First-principles data

According to r2SCAN, the neutral Ba vacancy in monoclinic K₂BaThS₄ in P2/m (32-atom supercell) has an average outward breathing displacement of the defect's nearest neighbours of 0.046 Å and a maximum host-atom displacement of 0.180 Å.
According to r2SCAN+SOC, the (110) surface of monoclinic Ta₆Ru₅Rh in C2/m (8.1-Å-thick slab) (remark: doubtful: it includes the strain energy of another functional's geometry) has a surface energy γ of 3.19 J/m^2.